Simulation summary

[r²SCAN+SOC] BiGaSe3 (Ama2) (remark: The undoped crystal's own electrons and holes change the coefficient by 10 μV/K or more up to 10¹⁸ per cm³ at 900 K, and the second set's often at heavier doping and lower temperature too. Those values hang on the gap, and on giving electrons and holes the same relaxation time. r2SCAN usually makes a gap too narrow. HSE06 gives these bands a gap of 1.48 eV): intrinsic S at T = 600 K (DOS scattering model) = -947 uV/K, intrinsic S at T = 900 K (DOS scattering model) = -602 uV/K
[r²SCAN+rVV10] cadmium phosphorus triselenide (R-3): root-mean-square displacement of Cd along one axis at 0 K = 0.049 angstrom, root-mean-square displacement of P along one axis at 0 K = 0.047 angstrom, root-mean-square displacement of Se along one axis at 0 K = 0.046 angstrom